Be-doped polar orthorhombic ZrO2 (Pca2₁) with Be on 3.12% of cation sites and charge-compensating vacancies on 1.56% of O sites, (001) film, -2% biaxial strain, Zr31BeO63 SQS cell, homogeneous polarization switching via the tetragonal phase by DFT (r2SCAN) (remark: the same calculation in r2SCAN+rVV10 missed its lab check; real films switch at far lower fields) => homogeneous-switching coercive field from the path's steepest slope, forward 7.3 MV/cm, intrinsic coercive field from max. dE/dP along the path, backward switching 11.6 MV/cm
amorphous In-Zn-O with In:Zn = 5:1, In atom (bonded to 6 O at 2.08 to 2.53 Å), sample 6, generated by quenching, no defect introduced by r²SCAN with semicore states (remark: such values missed their lab check, which had only other elements; a learned potential made the glass) => ¹¹⁵In C_Q 359 MHz
freestanding (100)-oriented film of θ-phase Al2O3 (C2/m, 6 cation layers thick), 2 Cl for each of 1 O removed from each face per 33 Å² cell, 2×1, Miller indices referred to a 11.8 × 2.9 × 5.6 Å cell by r²SCAN+rVV10 (remark: not checked against measurements) => average bond length d of surface Cl atoms with 1 cation neighbor 2.15 Å, Bader charge averaged over surface Cl atoms with 1 cation–Cl bond -0.80 e, average metal–chlorine bond distance for surface Cl bonded to 3 cations 2.46 Å, mean Bader charge qB of μ_3-Cl at the surface -0.83 e, average metal–oxygen bond distance for surface O bonded to 3 cations 1.81 Å, mean Bader charge qB of μ_3-O at the surface -1.66 e
Ni3Si (Pm-3m), Au on Ni's site by RPBE on r²SCAN geometries (remark: not checked against measurements) => Au impurity formation energy, referenced to bulk Au and bulk Ni 1.33 eV
h-boron nitride (No. 194), oxygen dopant on a nitrogen site adjacent to a silicon dopant on a boron site, at the measured lattice, charge +1, spin 1/2, about Cs symmetry, nucleus: B with 3 N at 1.42 to 1.47 Å, 2.65 Å from the atom with the most spin, mean of 2 alike by hybrid DFT (HSE06) (remark: in a test radical the isotropic part was over 25% off the all-electron value) => principal ¹¹B hyperfine coupling constant of smallest magnitude 0.13 MHz, intermediate-magnitude principal value of the ¹¹B hyperfine tensor -1.49 MHz, largest-magnitude principal value of the ¹¹B hyperfine tensor -2.66 MHz, part of the ¹¹B hyperfine constant a_iso due to core-electron spin polarization -0.46 MHz
Cu (Fm-3m), solute Bi on the (111) surface, unreconstructed, with the A step (close-packed, with a square microfacet), on the vicinal (557) surface with terraces 12.4 Å wide, one Bi per 7.6 Å of step, with Bi as an adatom on the terrace, in an hcp hollow by DFT-PBEsol (remark: not checked against measurements; on a coarse k-mesh) => energy above the most favorable adatom position on the terrace 0.03 eV
water attack on cluster-modeled SiO2 (SiF3-OSiH3) with Si-O bond rupture in aqueous solution, associative pathway in pure water, 2 extra explicit H2O by r²SCAN-D4/SMD//B3LYP-D4 (remark: this method missed its lab check) => Gibbs free energy change at 25 °C on going from the separated reactants to transition state 4 (breaking of the Si-O bond) 27.4 kJ/mol, ΔGPC relative to isolated reactants (T = 25 °C) 18.6 kJ/mol
monoclinic hafnium(IV) oxide (No. 14), sulfur dopant on an oxygen site adjacent to a tantalum dopant on a hafnium site, charge -1, spin 1, on the O site with 3 Hf at a mean 2.08 Å, about C1 symmetry, nucleus: S with 1 Ta at 2.33 Å, 3 Hf at 2.37 to 3.07 Å and 1 O at 2.68 Å, part of the defect, 2.33 Å from the atom with the most spin by DD-PBE0 on HSE06 geometries (remark: the isotropic part lacks core polarization) => ³³S hfcc a_iso -6.60 MHz, dipolar part T of the ³³S hyperfine tensor (A∥ = A_iso + 2T) -0.61 MHz
Ge(111) with a monolayer of H (one on each outermost Ge atom), etch step (*Ge)GeCl3 → *GeCl + GeCl2(g) (GeCl2 leaving), computational cell spanning 1.25 nm² in the surface plane by HSE06-D3(BJ)//r²SCAN+rVV10 with a ωB97M-V cluster correction (remark: r2SCAN+rVV10 missed its lab check on barriers) => activation barrier 1.23 eV, Ea,rev (from adsorbed products) 0.69 eV, ΔE_overall (maximum of later-state minus earlier-state energy, incl. desorption) 1.23 eV
gas-phase reaction Ta(CH3)3Cl2 + CH3SH → Ta(CH3S)(CH3)2Cl2 + CH4 by CCSD(T)//ωB97X-D3(BJ) (remark: the same calculation in ωB97M-V missed its lab check on transition metals' reaction enthalpies) => ΔrH(298 K) -109.4 kJ/mol
diffusion of the interstitial Cu along the Σ9 (221)[1-10] symmetric tilt grain boundary in rock-salt TiN by RPBE (remark: not checked against measurements) => migration barrier Em, [1-10] direction 1.36 eV
LiF (Fm-3m), cleavage on the (210) plane by DFT (r2SCAN) (remark: this method missed its lab check; leaves out plastic flow and lattice trapping) => lowest mode-I Griffith critical stress intensity KG among all crack-front directions 0.428 MPa m^0.5, Griffith fracture toughness K_Ic (max. over crack front orientations) 0.441 MPa m^0.5
splitting of SiICH3* into CH3* and SiI* on the Mo5Si3(110) surface with silicon as the outermost layer by rev-vdW-DF2 => C-Si bond length in the transition state (breaking bond) 2.27 Å, TS imaginary mode frequency with a frozen slab (absolute value) 272 1/cm, net Bader charge of the adsorbate at the transition state -0.50 e, ZPVE correction to the forward barrier height -0.05 eV
gaseous GaCl(NMe2), name: chloro(dimethylamido)gallium by G0W0@ωB97X-D3(BJ)//ωB97X-D3(BJ) (remark: not checked against measurements) => BE of occupied level 13 (levels counted from the highest, degeneracies grouped) 16.5 eV, BE of occupied level 14 (levels counted from the highest, degeneracies grouped) 20.4 eV, BE of occupied level 15 (levels counted from the highest, degeneracies grouped) 23.1 eV, BE of occupied level 16 (levels counted from the highest, degeneracies grouped) 24.3 eV, BE of occupied level 17 (levels counted from the highest, degeneracies grouped) 24.5 eV, BE of occupied level 18 (levels counted from the highest, degeneracies grouped) 26.6 eV
amorphous In-Zn-O with In:Zn = 1:1, O atom (bonded to 1 In and 3 Zn at 1.92 to 2.14 Å), sample 7, generated by quenching, no defect introduced by LAK on r²SCAN geometries (remark: such values missed their lab check; a learned potential made the glass) => nuclear quadrupole coupling constant C_Q of ¹⁷O 2.27 MHz
non-crystalline Hf2Si2O5N2, one H2O molecule, most stable site in a single supercell, center 2.22 Å from the nearest unperturbed host atom, shortest guest–host distance d(H–O) = 1.61 Å, static by r²SCAN+rVV10 (remark: a learned potential made the glass; bonds of the glass change; for the intact gas, which may also react with the glass) => harmonic vibrational frequency of the guest's 7th highest mode with the glass atoms frozen 380 1/cm, harmonic vibrational frequency of the guest's 8th highest mode with the glass atoms frozen 280 1/cm, harmonic vibrational frequency of the guest's 9th highest mode with the glass atoms frozen 180 1/cm
tungsten hemicarbide (W2C) (No. 162), diffusion of interstitial sodium by DFT (r2SCAN) => Bader charge of Na in the lowest-energy configuration 0.70 e, m_Na, lowest-energy state 0 Bohr magnetons, defect-induced volume change upon relaxation, lowest-energy state 12.8 Å^3, d_min(Na-C) in the lowest-energy configuration 2.31 Å, d_min(Na-W) in the lowest-energy configuration 2.43 Å
non-crystalline Na2Si2O5, reaction Na-O + HF → Na-F + H-O of one molecule with one Na-O bond, one representative site: d(Na–O) = 2.23 Å, attacked Na neighbors 5 O, leaving O neighbors 1 Si + 3 Na, ∠Na–O–X = 97°, 97°, 134° from this bond by rev-vdW-DF2 on r²SCAN+rVV10 geometries (remark: the same calculation in r2SCAN+rVV10 missed its lab check on reaction energies; a learned potential made the glass; other bonds change too; the search is unsure in glasses with a metal; the molecule falls apart with no barrier; the attacked bond doesn't fully break) => ΔrE relative to the infinitely separated molecule and glass, negative if exoergic -0.78 eV
amorphous In2O3 (a-In2O3), O atom (bonded to 3 In; 2.55 Å from the defect) at interstitial H (charge -1; as H on metal; nearest metals In at 1.9 Å, In at 2.0 Å, In at 2.9 Å, In at 3.3 Å and In at 3.4 Å) by DFT (r2SCAN) (remark: such values missed their lab check; a learned potential made the glass; the structure isn't a minimum in HSE06; usually not the lowest form at this charge) => nuclear quadrupole coupling constant C_Q of ¹⁷O 4.43 MHz, quadrupolar asymmetry parameter ηQ 0.53
pristine (010) facet of Pnma NiSi (smallest lattice constant b), O atom (bonded to C; O-C 1.19 Å; one of 2 alike) of intact adsorbed dicobalt hexacarbonyl tert-butylacetylene, at a coverage of 0.44/nm² by PBEsol ΔSCF on r²SCAN+rVV10 geometries (remark: its lab check passed, but had no case like this; the thin slab distorts; the surface is metastable, as it has a lower form; partly dissociated, with a bond stretched by over 18%; a bond of the surface opens) => binding energy of the O 1s photoemission line (zero at the Fermi level, calibrated using one measured line) 530.88 eV
carborundum (SiC) (No. 216), fluorine interstitial at the Si-core 90-degree Shockley partial, Burgers vector 1/6⟨112⟩, line along ⟨110⟩, glide plane (111), core structure: glide set, with the double-period reconstruction, one defect per 12.3 Å of line by HSE06 on r²SCAN geometries (remark: the same calculation in r2SCAN missed its lab check in Si) => segregation energy to the dislocation for charge state +1, sign chosen so that positive means attraction 4.15 eV, segregation energy to the dislocation for charge state -1, sign chosen so that positive means attraction 2.34 eV
MgZnSe2 (P-4m2), As on Se's site, an ordered alloy, with the pure elements as reservoirs by r²SCAN+rVV10 with HSE06 band edges (remark: not checked against measurements) => formation energy with the Fermi level at midgap 2.38 eV, most stable charge state with the Fermi level at midgap -1 e
amorphous Ga-Zn-O with Ga:Zn = 1:1, O atom (bonded to 4 Zn; 3.73 Å from the defect) at an O vacancy holding two H (charge +2; as one H on metal and a hydroxyl; the missing O was bonded to 1 Ga and 2 Zn; nearest metals Ga at 1.7 Å, Zn at 2.1 Å, Zn at 2.1 Å, Zn at 2.9 Å and Zn at 3.8 Å) by DFT (r2SCAN) (remark: such values missed their lab check; a learned potential made the glass) => nuclear quadrupole coupling constant C_Q of ¹⁷O 1.77 MHz, quadrupolar asymmetry parameter ηQ 0.64
gas-phase reaction La(Me-amd)3 + H2O → La(OH)(Me-amd)2 + HMe-amd, Me-amd: N,N'-dimethylacetamidinato by PBE0-D3(BJ) (remark: not checked against measurements) => molar reaction entropy Δ_rS_m at 298 K and 1 bar 35 J/(mol K)
Al(C2H5)I2 on η2-CuAl(001) with mixed Al/Cu termination (cell axes ordered b < c < a) by rev-vdW-DF2 => ZPE change on adsorption 0.01 eV, total net Bader charge summed over the adsorbate atoms -0.31 e, Δφ on adsorption at 1.23 nm² per adsorbate 0.22 eV, highest-frequency harmonic mode of the adsorbate 2995 1/cm
Ge dangling bond back-bonded to three Ge atoms near the GeO2/Ge(001) interface, 1.5 Å into the Ge from interface 2, total charge -1, reaction: Ge-H → bare Ge + H in a nearby bond by r²SCAN + harmonic transition-state theory (remark: one path at one site in one model; the bonds that change differ from those named; the products have a lower arrangement; only H's modes are counted; no tunnelling; not checked against measurements) => reverse H/D kinetic isotope effect at 125 °C 2.5, reverse H/D kinetic isotope effect at 400 °C 1.8
In-Ga-Zn oxide (amorphous, 1:3:6 metal atomic ratio), Ga atom (bonded to 4 O; 3.34 Å from the defect) at an O vacancy (charge 0; the missing O was bonded to 1 Ga and 3 Zn; nearest metals Zn at 1.4 Å, Ga at 1.6 Å, Zn at 2.4 Å, Zn at 2.6 Å and Zn at 3.3 Å) by DFT (r2SCAN) (remark: not checked against measurements; a learned potential made the glass; includes a lasting rearrangement of the glass; with the core hole its sign may differ) => initial-state contribution to the Ga 1s binding energy shift from the average over Ga atoms in the defect-free film -0.27 eV, initial-state Ga 1s core-level shift (CLS) from the same atom's binding energy in the pristine structure -0.31 eV
SiBr2N(CH3)2 adsorbed on tetragonal MoSi2(110) with mixed Mo/Si termination by RPBE//rev-vdW-DF2 (remark: the same calculation in rev-vdW-DF2 missed its lab check; some starts fell apart, so it may be short-lived) => E_f vs. CH4(g), NH3(g), SiH4(g), HBr(g) and H2(g) 0.14 eV
interstitial O near the interface of SiO2 on the polar faces of GaN, 0.2 Å into the GaN from interface 1, the Ga face, (0001), of GaN against SiO2, bonded to 4 Ga at charge +2, bonded to 3 Ga at charge -2, Fermi level at the VBM of GaN, against O2 molecules by HISS (remark: one site in one model; not converged with the cell's size; its depth differs with its charge; not checked against measurements) => E_form(q = -1) 2.78 eV, E_form(q = -2) 6.01 eV
Li interstitial in a-Ru50Ti50, relaxation started from the biggest holes in the network, averaged over sites by DFT (r2SCAN) (remark: not checked against measurements; a learned potential made the glass; some hops don't start from their lowest state) => saddle-point solution energy of the lowest-barrier hop vs. bulk Li 1.40 eV
reaction Si3H8* → SiH3SiH2* + SiH3* on Ni-terminated δ-Ni2Si(100) (axes b < a < c) precovered with 2.9 PF3 per nm², 1.05 nm² of surface per periodic cell by rev-vdW-DF2 (remark: the layer rearranges into a higher form than its reference, and a lower one may exist; the barrier may be too low, as DFT didn't follow the whole path) => Si···Si distance in the TS, breaking bond 3.66 Å, TS imaginary mode frequency with a frozen slab (absolute value) 32 1/cm, net Bader charge of the adsorbate at the transition state 0.19 e, ZPVE correction to the forward barrier height -0.03 eV
bare Al(111) surface, band of the Al-Cl stretch of Cl bonded to Al and Mo (2 modes per cell) at the reacting site after the step MoCl5 → MoCl4* + Cl*, cell covering 1.1 square nanometres by DFT-PBEsol (remark: such values missed their lab check in r2SCAN+rVV10; the product may have lower forms) => mean harmonic wavenumber weighted by IR intensity 321 1/cm